DFT results

gaseous Ru(N2)⁻, doublet, anion of: (dinitrogen)ruthenium
functional: ωB97X-D3(BJ)
ZPVE: 0.208 eV

AlSb, substitutional Sn on the Sb site (Sn_Sb), q = -1, defect density 1×10²⁰ cm⁻³, without phonon-carrier scattering
functional: r²SCAN + T-matrix and Boltzmann transport
remark: this method missed its lab check on dopants that give free carriers; the defect's scattering is probably a little low; the change in the bonds probably reaches beyond the atoms calculated
κ_lat at 300 K with the defect modeled as a pure force-constant perturbation: 52.1 W/(m K)

gaseous GeMe3(OiPr), name: isopropoxytrimethylgermane
functional: ωB97M-V without VV10//ωB97X-D3(BJ)
permanent electric dipole moment: 1.48 D

free-standing (110) film of 7 cation layers cut from zinc blende (F-43m) ZnO, clean slab, indexed to a 4.5 × 4.5 × 4.5 Å bulk cell
functional: r²SCAN+rVV10
remark: not checked against measurements
mean bond distance from surface O to its 3 nearest-neighbor cations: 1.89 Å
mean net Bader charge of surface O coordinated to 3 metal atoms: -1.21 e

amorphous indium-zinc oxide (1:1 In:Zn), O atom (neighbours Zn at 2.04 Å (which has 4 O), In at 2.09 Å (4 O), In at 2.21 Å (6 O), In at 2.26 Å (6 O); 3.61 Å from the defect) at an O vacancy (charge +1; the missing O was bonded to 2 In and 1 Zn; nearest metals In at 2.0 Å, Zn at 2.1 Å, In at 2.2 Å, In at 3.1 Å and In at 3.3 Å)
functional: r2SCAN meta-GGA
remark: not checked against measurements; a learned potential made the glass; it may ionize in a larger cell; this form is never the stable one in HSE06
¹⁷O a_iso: -27.4 MHz
smallest-magnitude principal value of the ¹⁷O hyperfine tensor: -20.2 MHz
principal ¹⁷O HFCC (middle in magnitude): -20.3 MHz
largest-magnitude principal value of the ¹⁷O hyperfine tensor: -41.6 MHz

pristine Mo(110), (cyclopentadienyl)tris(dimethylamido)hafnium adsorbed, lateral cell area: 1.12 nm²
functional: transition-state theory on r²SCAN+rVV10
activation energy of non-dissociative desorption at 250 °C (Arrhenius): 3.31 eV
log10 of the desorption prefactor of the molecularly adsorbed species in s⁻¹ at 250 °C: 23.3
decadic logarithm of the molecular desorption rate constant in s⁻¹ at 150 °C: -16.1
decadic logarithm of the molecular desorption rate constant in s⁻¹ at 250 °C: -8.6
decadic logarithm of the molecular desorption rate constant in s⁻¹ at 350 °C: -3.5
decadic logarithm of the molecular desorption rate constant in s⁻¹ at 450 °C: 0.2

C11b WSi2(110)/C11b WSi2(110) interface containing 2.8 × 10¹⁴ O atoms/cm², lower layer first, close-packed rows parallel
functional: RPBE
remark: the same calculation in r2SCAN missed its lab check; an idealized interface; a lower structure may exist
W_sep at the weakest cut: 2.82 J m-2

low-density a-InGaZnO4 (ρ = 5.24 g/cm³), H atom (neighbours Ga at 1.65 Å (which has 4 O), Zn at 1.75 Å (3 O); nearest O at 2.80 and 2.82 Å) at an O vacancy holding one H (charge 0; as H on metal; the missing O was bonded to 1 In, 1 Ga and 1 Zn; nearest metals Ga at 1.7 Å, Zn at 1.9 Å, Zn at 2.9 Å, In at 3.1 Å and In at 3.6 Å)
functional: r2SCAN meta-GGA
remark: not checked against measurements; a learned potential made the glass; it may ionize in a larger cell
one-third of the trace of the ¹H hyperfine tensor: 9.2 MHz
smallest-magnitude principal value of the ¹H hyperfine tensor: 8.4 MHz
middle eigenvalue of the ¹H hyperfine matrix (ordered by magnitude): 8.8 MHz
principal value of A(¹H) with the largest magnitude: 10.4 MHz

clean Si(001)-2×1, band of the rock of PH2 bonded to Si (one mode per cell) at the reacting site after the step PH3(g) → PH2* + H* (at the two atoms of one dimer (bare Si and bare C)), 2.4 nm² cell
functional: rev-vdW-DF2
remark: the product may have lower forms
harmonic frequency ω: 670 cm^-1

β-Ga2O3 in C2/m, substitutional Mg on the Ga site adjacent to the Ga self-interstitial (Mg_Ga–Ga_i), charge +2, on the Ga site with 4 O at 1.84 to 1.87 Å and the Ga site with 6 O at 1.94 to 2.07 Å, atom: Ga with 4 O at 1.76 to 1.89 Å and 1 Mg at 2.55 Å, part of the defect
functional: PBEsol ΔSCF on r²SCAN geometries
remark: such values missed their lab check, which had only other elements
Ga 2p XPS chemical shift vs. the mean of all gallium sites in the defect-free crystal: 1.28 eV

reaction RuH2(PF3)2(g) + e⁻ → RuH(PF3)2⁺(g) + H⁻(g) + e⁻
functional: r²SCAN-D4//ωB97X-D3(BJ)
remark: not checked against measurements
0 K thermochemical threshold energy: 9.30 eV

single Co atom on freestanding monolayer h-BN with one B vacancy, adatom binding site, substrate supercell of 71 atoms
functional: r²SCAN+rVV10
HOMO energy referenced to vacuum at the atom-bearing face: -5.40 eV
LUMO energy referenced to vacuum at the atom-bearing face: -3.31 eV

InP (F-43m) with Ge on 1.56% of the P sites (3.1×10²⁰ cm⁻³), periodic array of neutral dopants, at the undoped r2SCAN+rVV10 lattice, no spin-orbit coupling
functional: r2SCAN meta-GGA
remark: not checked against measurements; its carriers are neither clearly free nor bound
ΔEC on doping (host-core aligned): 0.033 eV
Bloch character retained by the conduction band edge: 99 %
Ge contribution to the conduction band minimum: 0.5 %

S substituting for Si at the metastable form of the coincidence interface of C54 TiSi2(001) with N-terminated TiN(111), one solute atom per 1.38 nm², matched at 7:19 surface cells, rotated by 4.2°, TiN strained by -3.1% and -3.6%, with a the shortest axis and c the longest
functional: DFT (PBEsol)
remark: the same calculation in r2SCAN missed its lab check; an idealized interface, with no sites tried inside the TiN; the clean interface may be only metastable; the conductor would break within itself first; the fracture surfaces are metastable
change in Griffith work of interfacial separation per solute atom (Rice-Wang, negative if embrittling), solute on the TiSi2 fracture surface: -1.88 eV

polar o-phase (Pca21) ZrO2 (001) film with 2 layers of metal ions and vacuum on both sides, polar axis ∥ c, 2 (O → 2 F)/27 Å² on each face, +/− faces defined by as-cut P
functional: one-shot HSE06 on r²SCAN+rVV10 orbitals and geometries
remark: not checked against measurements; the film left that phase as it relaxed, and what it became depends on the search; rough, as the bare film leaves this phase
substitution energy per O replaced with 2 F, relative to the clean slab, with HF as reactant and H2O as by-product (negative if exothermic): -2.182 eV

anatase TiO2 co-doped with 2 Y on Ti and 2 F on O sites per 8 formula units, most stable of the configurations tested, unstressed P-1 structure, axes as in ideal anatase with a ≤ b
functional: PBEsol on r²SCAN+rVV10 geometries
remark: this method missed its lab check; the anatase cell is partly reconstructed
ε∞ along a: 5.09
relative permittivity at optical frequencies for E ∥ b: 5.65
ε^∞_cc: 5.34